compound	case	theory	remark	result
H2 adsorbed on Ir(111) precovered with 1.9 CH2CHCH2 per nm²	1.03 nm² cell	rev-vdW-DF2	-	H-H bond length within the adsorbate 0.76 Å
a-SiO₂ with 2.1 OSiMe3/nm² and 2.1 OH/nm²	etch step (*O)3Si(OH) + HCl(g) → (*O)2SiCl(OH) + *OH (HCl breaking the Si-O back bond), at the Si that starts bonded to O at 1.61, O at 1.61, O at 1.62 and O at 1.65 Å, whose 1.65 Å bond breaks, 1.45 nm² cell	transition-state theory on RPBE//r2SCAN+rVV10	r2SCAN+rVV10 missed its lab check on barriers; one patch of a glass that a learned potential made; one site of one small amorphous model; the reference surface relaxed to a lower form	log10 of the rate of crossing the barrier in s⁻¹ (from the gas at 1 Torr, per free site, 25 °C) -39.1; log10 of the rate of crossing the barrier in s⁻¹ (from the gas at 1 Torr, per free site, 250 °C) -21.4; log10 of the rate of crossing the barrier in s⁻¹ (from the gas at 1 Torr, per free site, 600 °C) -11.9